Computed values

| Crystal | Space group | Case | Functional | Remark | Fermi contact term of the ¹¹⁹Sn hyperfine interaction [MHz] | Anisotropic ¹¹⁹Sn hyperfine coupling constant b (A∥ = a + 2b) [MHz] |
|---|---|---|---|---|---|---|
| rutile tin dioxide | P42/mnm | Pt on the Sn site (Pt_Sn), charge +1, spin 1/2, about D2h symmetry, nucleus: Sn with 6 O at 2.06 to 2.08 Å, 3.2 Å from the atom with the most spin, mean of 2 alike | r2SCAN on HSE06 geometries | the isotropic part lacks core polarization | 39.3 | 0.28 |